DFT results

Crystal, Space group, Functional, Remark, Highest optical phonon frequency at Γ [cm-1]
Cu2Sb2Se5, C2/m, vdW-DF2, without LO-TO splitting, 190